According to HSE, BiMn2ScO6 in R3 has a largest spin moment on one atom of 4.329 μB.

At the GGA-PBEsol level, Ruddlesden–Popper Ti3La2Li2O10 (P = 4 GPa) shows a calculated band gap of 2.06 eV. Experimentally, Ti3La2Li2O10 (I4/mmm) at ambient pressure has a band gap of 3.64 eV (powder).

According to EAM (force field), Ni2AuPt3Fe2 in No. 25 has a volume of 13.0 Å³ per atom.

According to GGA-PBE, CrWO6 in No. 90 (remark: doubtful: it includes the strain energy of another functional's geometry) has a formation energy of -1.77 eV per atom.